DFT results

## antiperovskite Ca$_3$SnO, $\mathrm{Bi_{Sn}}$, sublattice concentration 1/8
r²SCAN results
remark: doubtful
substitution energy E$_{sub}$: -0.11 eV

## Sr$_2$ZrAlO$_6$ (space group No. 225), $\mathrm{Ti_{Zr}}$, sublattice concentration 1/4
HSE06 results
remark: doubtful: the cells may be in different spin or electronic states, so their differences needn't come from the stated change
substitution energy E$_{sub}$: -0.05 eV

## Bi$_2$Fe$_4$O$_9$ (space group No. 55), $\mathrm{Cd_{Bi}}$, sublattice concentration 1/4
r²SCAN results
remark: not the ground state
substitution energy E$_{sub}$: 1.64 eV

## ditungsten boride (space group No. 140), $\mathrm{F_{B}}$, sublattice concentration 1/8
PBEsol results
substitution energy E$_{sub}$: 3.52 eV

## SnSi3CGe3 (space group R3m), In substituting for Sn, 1 in 4
SevenNet-l3i5 (machine-learned potential) results
substitution energy E$_{sub}$: -0.24 eV

## Cu2Sn (space group P4/nmm), Cd substituting for Sn, 1 in 8
r²SCAN results
remark: doubtful
substitution energy E$_{sub}$: 0.35 eV

## Au5Sn (space group R32), Y substituting for Sn, 1 in 4
BEEF-vdW results
remark: doubtful: it includes the strain energy of another functional's geometry
substitution energy E$_{sub}$: -2.26 eV

## Ru$_3$Pt$_4$NiAl$_4$ (space group No. 8), $\mathrm{Pb_{Pt}}$ (next to 3 Al and 5 Ru), sublattice concentration 1/12
optB88-vdW results
remark: doubtful: it includes the strain energy of another functional's geometry
substitution energy E$_{sub}$: 1.83 eV

## Ca$_5$Bi$_3$ (space group No. 193), $\mathrm{Cd_{Bi}}$, sublattice concentration 1/12
PET-MAD-S 1.6 (machine-learned potential) results
substitution energy E$_{sub}$: 2.23 eV

## RbRuCl$_6$ (space group No. 166), $\mathrm{F_{Cl}}$, sublattice concentration 1/24
HSE06 results
substitution energy E$_{sub}$: -1.67 eV

## stannite-type copper cadmium tin selenide, $\mathrm{As_{Se}}$, sublattice concentration 1/16
HSE06 results
remark: doubtful: it includes the strain energy of another functional's geometry
substitution energy E$_{sub}$: 1.52 eV

## CaWO4 (space group C2/c), Mg substituting for Ca, 1 in 4
HSE06 results
substitution energy E$_{sub}$: 2.31 eV

## Ti$_4$AgIn$_3$ (space group No. 69), $\mathrm{Zn_{In}}$ (next to 4 Ag and 8 Ti), sublattice concentration 1/12
PET-OMAD-S (machine-learned potential) results
substitution energy E$_{sub}$: 0.35 eV

## LiBa$_2$AgP$_2$ (space group No. 187), $\mathrm{Cd_{Li}}$, sublattice concentration 1/4
r2SCAN+rVV10 results
substitution energy E$_{sub}$: 1.21 eV

## ordered GaAs$_{0.75}$Sb$_{0.25}$ (space group No. 8), $\mathrm{Te_{Sb}}$ (site 2 of 2), sublattice concentration 1/6
PBEsol results
remark: doubtful
substitution energy E$_{sub}$: 0.15 eV

## Zn$_3$Se$_2$Te (space group No. 119), $\mathrm{S_{Se}}$, sublattice concentration 1/10
r²SCAN results
substitution energy E$_{sub}$: -0.17 eV

## YB2C (space group Pbam), S substituting for B (next to 1 B and 2 C), 1 in 16
PBEsol results
substitution energy E$_{sub}$: 2.31 eV

## CaSc2Pt3 (space group P4/mmm), Y substituting for Ca, 1 in 4
r²SCAN results
substitution energy E$_{sub}$: -0.52 eV

## In$_2$Al$_5$P$_2$As$_5$ (space group No. 8), $\mathrm{Hg_{In}}$ (next to 4 As), sublattice concentration 1/6
r²SCAN results
remark: doubtful
substitution energy E$_{sub}$: 1.52 eV

## CaIrFeGe$_2$ (space group No. 119), $\mathrm{Zn_{Fe}}$, sublattice concentration 1/5
HSE06 results
remark: doubtful: it includes the strain energy of another functional's geometry
substitution energy E$_{sub}$: 0.33 eV

## Fe3Al2Si3 (space group P-1), Pd substituting for Fe (8-fold site), 1 in 12
MACE-MPA-0 (machine-learned potential) results
substitution energy E$_{sub}$: 0.26 eV

## ordered Cd$_{0.25}$Zn$_{0.75}$Se (space group No. 38), $\mathrm{Br_{Se}}$ (next to 2 Cd and 2 Zn), sublattice concentration 1/16
r2SCAN+D4 results
remark: doubtful: it includes the strain energy of another functional's geometry
substitution energy E$_{sub}$: 1.25 eV

## W$_2$TiSiC$_4$ (space group No. 156), $\mathrm{Ge_{C}}$ (next to 4 W), sublattice concentration 1/16
r2SCAN+rVV10 results
remark: doubtful: it includes the strain energy of another functional's geometry
substitution energy E$_{sub}$: 1.81 eV

## Pb3Sn2HgTe6 (space group Pm), Sb substituting for Te (next to 5 Pb and 1 Sn), 1 in 12
r²SCAN results
remark: doubtful: the cells may differ in a second way, such as a distortion that only some of them made, so their differences needn't come from the stated change
substitution energy E$_{sub}$: 1.11 eV

## orthorhombic cadmium metastannate, $\mathrm{Tl_{Cd}}$, sublattice concentration 1/8
r2SCAN+rVV10 results
remark: doubtful: it includes the strain energy of another functional's geometry
substitution energy E$_{sub}$: 2.02 eV

## BaPtAs$_2$O$_8$ (space group No. 147), $\mathrm{Mo_{As}}$, sublattice concentration 1/6
PBEsol results
substitution energy E$_{sub}$: -1.86 eV

## Hf$_2$ZrTiO$_8$ (space group No. 111), substitutional vanadium impurity at the titanium site, sublattice concentration 1/4
HSE06 results
substitution energy E$_{sub}$: 2.00 eV

## Al$_6$As$_5$Sb (space group No. 25), $\mathrm{Zn_{Al}}$ (site 1 of 4), sublattice concentration 1/12
PBEsol+D3(BJ) results
remark: doubtful: it includes the strain energy of another functional's geometry
substitution energy E$_{sub}$: 1.29 eV

## Ba5Ge2Bi (space group Fmmm), Al substituting for Ge, 1 in 8
LDA results
remark: doubtful: it includes the strain energy of another functional's geometry
substitution energy E$_{sub}$: 1.34 eV

## C15 ScAl2 (space group Fd-3m), Y substituting for Sc, 1 in 8
PBEsol results
substitution energy E$_{sub}$: -0.10 eV

## K$_2$Sn$_2$S$_5$ (space group No. 15), $\mathrm{As_{S}}$ (site 1 of 3), sublattice concentration 1/20
r²SCAN results
substitution energy E$_{sub}$: 1.85 eV

## tantalum disulfide (space group No. 166), $\mathrm{F_{S}}$ (site 1 of 2), sublattice concentration 1/16
SevenNet-l3i5 (machine-learned potential) results
remark: doubtful: it includes the strain energy of another functional's geometry
substitution energy E$_{sub}$: -1.88 eV